DFT results

La2O4Zn in I4/mmm was studied in a calculation of effective masses (r2SCAN on HSE06's structure, without spin-orbit coupling) (remark: or more), where its hole effective mass in the heaviest direction equals 50 mₑ.
NaSbSe2 in Fd-3m was studied in r2SCAN, averaged at 300 K, where its direction-averaged hole mass equals 1.17 mₑ.
AlGaNa2O8Si2 in P-4 was studied in r²SCAN, where its dh equals 0.0 pC/N, its max. piezoelectric shear coefficient d_shear equals 33.0 pC/N and its maximum thickness-shear electromechanical coupling coefficient k² equals 19.3 %.
AlCuP4Si2 in Pmn2_1 was studied in r²SCAN, where its volumetric mass density equals 3.04 g/cm^3 and its cohesive energy (E_coh) equals 4.17 eV/atom.
RbTl2F3 in P4/mmm was studied in r²SCAN, where its total magnetic moment per atom equals 0.00 μ_B/atom.
PbPd6Se2 in I4mm was studied in PBEsol with the coupling to phonons, where its Sommerfeld coefficient equals 9.40 mJ/(mol K²).
Within r2SCAN+rVV10, Sb4Sn5Te3 in P-3m1 is found to have a volumetric mass density of 6.78 g/cm^3, an E_hull (compound itself excluded from the hull) of 52 meV atom⁻¹, a cohesive energy (E_coh) of 3.10 eV/atom and a total DOS at the Fermi energy of 0.52 per eV per atom.
Within r²SCAN, KAlMo2O8 (potassium aluminium molybdate) in P-3m1 is found to have a theoretical energy gap of 4.36 eV.
Within a calculation of effective masses (r2SCAN on HSE06+D3's structure, without spin-orbit coupling), AgI4Sb in C2/m is found to have a depth of the highest opposite-spin valence state below the valence band maximum of 0.00 eV.
Within PBEsol, LiSn3Se4 in Pm-3m is found to have an electron-phonon-coupling-weighted log-average phonon energy of 10.1 meV, an intrinsic London penetration depth of 69 nm, a clean-limit coherence length of 123 nm, a Fermi-surface variation of the superconducting energy gap Δ of 23 % and a λ⟨ω²⟩ of 104 meV².
Ga2IrPa in Cmcm was studied in PBEsol, where its total magnetic moment per atom equals 0.00 μ_B/atom.
GaLaO4Zn in I-4 was studied in r²SCAN, where its volumetric mass density equals 5.78 g/cm^3, its E_hull (compound itself excluded from the hull) equals 135 meV atom⁻¹ and its cohesive energy (E_coh) equals 5.25 eV/atom.
Within r²SCAN, Mg3NSb in Pm-3m is found to have an ε_inf of 10.39, a lowest optic-mode frequency ω_opt,min of 155 cm^-1 and a highest zone-centre vibrational frequency including the LO shift of 526 cm^-1.
Within r2SCAN+rVV10, MnO3Pt in R3c is found to have a site magnetic moment (max.) of 3.88 μB, a saturation magnetic polarisation Js of 0.00 T and an energy of the lowest non-ferromagnetic order relative to the ferromagnetic state of -58 meV per magnetic atom.
Within HSE06, NaPb2SbTe4 in Cmmm is found to have a theoretical Eg^dir of 1.17 eV.
Within r2SCAN+rVV10, from the optical spectrum, Mo2NbSi6 in Fmmm (wavelength: 2480, thickness: 10) is found to have a plasma frequency of the Drude term of 3.41 eV.